Ba3CaZr4O12 (P-42m) | PBEsol (remark: doubtful: the cell and its end members may not have kept one structure) | enthalpy of mixing ΔH$_{mix}$ from the I4/mcm end members BaZrO$_{3}$ and CaZrO$_{3}$: 19.04 meV atom⁻¹
barium calcium zirconium oxide BaCaZr$_{2}$O$_{6}$ (I-42m, tetragonal) | rSCAN (remark: doubtful: it includes the strain energy of another functional's geometry) | enthalpy of mixing ΔH$_{mix}$ from the I4/mcm end members BaZrO$_{3}$ and CaZrO$_{3}$: 14.95 meV atom⁻¹